Calculated properties

| Formula | Symmetry | System | Method | Remark | Result |
|---|---|---|---|---|---|
| tetragonal CaSrTi2O6 | P4mm, tetragonal | +1.5% biaxial strain in the (001) plane | PBE | - | lattice constant a 3.951 Å; lattice constant c 7.871 Å; density 4.317 g/cm³; mean distance to the nearest neighbour 2.056 Å; shortest distance from Sr to its first shell of neighbours 2.679 Å; longest distance from Sr to its first shell of neighbours 2.963 Å |
| VMnAlC | P-6m2 | - | PBE | - | lattice constant a 2.893 Å; lattice constant c 12.72 Å; density 5.218 g/cm³; mean distance to the nearest neighbour 2.151 Å |
| MoReSe4 | P-6m2 | - | rev-vdW-DF2 | - | lattice constant a 3.306 Å; lattice constant c 12.85 Å; density 8.162 g/cm³; mean distance to the nearest neighbour 2.537 Å; shortest distance from Se to its first shell of neighbours 2.532 Å; longest distance from Se to its first shell of neighbours 2.542 Å |
| trigonal Y3Sc2GaN6 | P3m1, trigonal | - | PBEsol | - | lattice constant a 3.293 Å; lattice constant c 15.87 Å; density 5.685 g/cm³; mean distance to the nearest neighbour 2.300 Å; shortest distance from N to its first shell of neighbours 2.214 Å; longest distance from N to its first shell of neighbours 2.391 Å |
| orthorhombic Mg2Cd2SSeTe2 | Pmm2, orthorhombic | +1% biaxial strain in the (001) plane | r2SCAN | - | lattice constant a 4.440 Å; lattice constant b 8.926 Å; lattice constant c 6.045 Å; density 4.434 g/cm³; mean distance to the nearest neighbour 2.617 Å; shortest distance from Mg to its first shell of neighbours 2.508 Å |
| tetragonal Ba2TaIrO6 | P4/mmm, tetragonal | +3% biaxial strain in the (001) plane | r2SCAN | - | lattice constant a 4.232 Å; lattice constant c 7.935 Å; density 8.691 g/cm³; mean distance to the nearest neighbour 2.184 Å; shortest distance from Ta to its first shell of neighbours 1.922 Å; longest distance from Ta to its first shell of neighbours 2.116 Å |
| copper dichloride (CuCl2) | - | ultrathin sheet | PBE | doubtful | lattice constant a 3.322 Å; lattice constant b 7.563 Å |
| tetragonal indium orthoniobate (InNbO4) | P-4m2, tetragonal | at 2 GPa | PBEsol | - | lattice constant a 3.493 Å; lattice constant c 5.402 Å; density 6.847 g/cm³; mean distance to the nearest neighbour 2.012 Å |